Calculated properties

At the HSE06 on r2SCAN+rVV10 geometries level, a free-standing (100) slab of polar orthorhombic (Pca21) Hf0.5Zr0.5O2 with 6 cation layers (polarized along c, alternating planes of hafnium and zirconium, 1 oxygen per 26 Å² of each face exchanged for 2 chlorine apiece) (remark: not checked against measurements) shows a surface energy σ (mean of both faces, relative to the crystal and free HCl and H2O at 0 K) of 1.0 J m⁻², an E − E_ref (ref.: bulk monoclinic P21/c with isolated HCl and H2O at 0 K) of 340.5 meV per cation, a bulk energy of the parent phase with respect to monoclinic P21/c bulk of 66.5 meV per cation, a substitution energy per O replaced with 2 Cl, relative to the clean slab, with HCl as reactant and H2O as by-product (negative if exothermic) of -0.662 eV, an E_vac at the face with positive polarisation charge referenced to E_vac at the face with negative polarisation charge of -0.33 eV and an IP − IP_bare (each from the bulk valence band edge and averaged over both faces) of 1.32 eV. According to r2SCAN+rVV10, a free-standing (111) slab of polar orthorhombic (Pca21) HfO2 with 5 cation layers (c as polar axis, positive polar surface decorated with F⁻ and negative one with H⁺, areal density 1 per 45 Å² each) (remark: not checked against measurements) has a surface energy σ (mean of both faces, relative to the crystal and free HF at 0 K) of 1.2 J m⁻², a relative energy (references: bulk monoclinic P21/c and free HF, 0 K) of 381.5 meV per cation, a bulk energy of the parent phase with respect to monoclinic P21/c bulk of 44.8 meV per cation and a HF adsorption energy per pair of charges placed on the faces, relative to the clean slab (negative if exothermic) of -3.152 eV. According to r2SCAN on r2SCAN+rVV10 geometries, a free-standing (101) film of 10 cation layers cut from rutile (P42/mnm) SnO2 (bare) (remark: not checked against measurements) has a surface energy σ (mean of both faces) of 1.7 J m⁻², a relative energy E_rel (bulk P42/mnm rutile = 0) of 292.1 meV per cation and an absolute value of the vacuum-level discontinuity across the film of 0.00 eV. At the HSE06 on r2SCAN+rVV10 geometries level, a free-standing (101)-oriented anatase TiO2 film (I41/amd, 4 cation layers thick) (-2% equibiaxial strain, adsorbate-free) (remark: not checked against measurements) shows a surface energy σ (mean of both faces, relative to the equally strained crystal) of 0.6 J m⁻² and an absolute value of the vacuum-level discontinuity across the film of 0.01 eV. According to r2SCAN+rVV10, a free-standing (100) film of 2 cation layers cut from body-centred tetragonal (P42/mnm) ZnO (Miller indices referred to a 5.5 × 5.5 × 3.3 Å cell, clean surface) (remark: not checked against measurements) has a surface energy σ (mean of both faces) of 0.9 J m⁻², an E − E_bulk(wurtzite, P63mc) of 554.6 meV per cation, an energy of the crystal that it was cut from relative to the bulk wurtzite (P63mc) phase of 76.7 meV per cation and an absolute value of the vacuum-level discontinuity across the film of 0.00 eV. At the PBEsol on r2SCAN+rVV10 geometries level, a free-standing (110) film of 8 cation layers cut from monoclinic (P21/c) ZrO2 (with 3 × (O added as a peroxide) on each face per 39 Å² cell) (remark: not checked against measurements) shows a surface energy σ (mean of both faces, relative to the crystal and free O2 at 0 K) of 1.8 J m⁻², a relative energy (references: bulk monoclinic P21/c and free O2, 0 K) of 554.5 meV per cation, an adsorption energy per O atom as peroxide, relative to the bare film and O2 (negative if favorable) of 0.378 eV and an absolute value of the vacuum-level discontinuity across the film of 0.00 eV. At the RPBE//rev-vdW-DF2 level, the (111) surface of CuAl2 (space group I4/mcm) (outer planes as cut: Al2/Al/Cu2/Al at depths of 0.0/0.6/0.8/1.0 Å, axes: 6.0 × 6.0 × 4.9 Å) (remark: not checked against measurements) shows a surface energy σ (at mid-range chemical potentials) of 1.1 J m⁻². According to PBEsol on r2SCAN+rVV10 geometries, a free-standing α-Al2O3(10-10) slab (corundum, R-3c) with 12 cation layers (clean surfaces, biaxial strain ε = -2%, indices of the 4.8 × 4.8 × 13.0 Å bulk cell) (remark: not checked against measurements) has a surface energy σ (mean of both faces, relative to the equally strained crystal) of 2.2 J m⁻², an energy relative to the bulk α (corundum, R-3c) phase without strain of 378.6 meV per cation, an energy of the equally strained crystal that it was cut from relative to the bulk α (corundum, R-3c) phase without strain of 41.3 meV per cation and an absolute value of the vacuum-level discontinuity across the film of 0.00 eV.